First-principles data

formula	symmetry	system	method	remark	result
Y$_{2}$Cu$_{7}$Al	P-4m2, #115	neutral v$_{Cu}$ defect (site 2 of 5), vs. pure elements, 40 atoms/cell	r²SCAN+SOC	doubtful: it includes the strain energy of another functional's geometry	formation energy E$_{f}$ 0.9 eV
CrW$_{5}$Pt$_{2}$	P-4m2, #115	-	hybrid DFT (HSE06)	-	electronic DOS in a window of about ±0.4 eV centered on the Fermi energy 0.544 states/eV per atom; near-E$_{F}$ spin polarization -8.67 %; largest local magnetic moment (spin contribution) 2.702 μ_B
CoPdSb2	P-3m1	-	PBEsol+DMFT	-	largest long-lived d-shell local moment in the paramagnetic state 0.191 μ_B; largest instantaneous d-electron local moment 1.358 μ_B; QP mass enhancement 1.273
NiSn$_{2}$	Pnma, #62	(100) surface, 10.1-Å-thick slab	DFT (r2SCAN)	-	E$_{surf}$ 0.8 J/m2
RuPb$_{2}$	P4/mmm, #123	-	r²SCAN+SOC	-	electronic DOS in a window of about ±0.4 eV centered on the Fermi energy 0.932 states/eV per atom
Co3Cu	-	(11-20) film, about 7 Å thick ({110} on the underlying cubic axes), with Pd for the outermost Cu	hybrid DFT (HSE06)	-	electronic DOS in a window of about ±0.2 eV centered on the Fermi energy 0.262 states/eV per atom; near-E$_{F}$ spin polarization -2.16 %; largest local magnetic moment (spin contribution) 2.205 μ_B
BaMgGaSn2	I-4m2	-	DFT-PBEsol	-	atomic volume 28 Å^3/atom
ordered KTa$_{0.75}$Nb$_{0.25}$O$_{3}$	R-3m, #166	Sr$_{K}$ defect (site 1 of 2), sublattice concentration 1/8	MACE-MPA-0 (machine-learned potential)	-	ΔE$_{sub}$ -2.6 eV
Ti$_{2}$Ag	I4/mmm, #139	Ta$_{Ag}$ defect, sublattice concentration 1/9	DFT-PBEsol	-	ΔE$_{sub}$ 1.1 eV
Y$_{2}$ZrRh$_{3}$	P-3m1, #164	(10-10) surface, 12.2-Å-thick slab	PET-OMat-S (machine-learned potential)	-	E$_{surf}$ 1.2 J/m2
TiIn	-	(001) thin film, ~10 Å thick ({10-10} of the parent hexagonal lattice), outermost In replaced by Ga	DFT-PBEsol	-	magnetic moment per atom 0.5 μ_B/atom
Ba$_{2}$Au$_{3}$Si	Pmm2, #25	neutral v$_{Si}$ defect, 24-atom simulation cell	r²SCAN+rVV10	-	electronic DOS in a window of about ±0.4 eV centered on the Fermi energy 0.501 states/eV per atom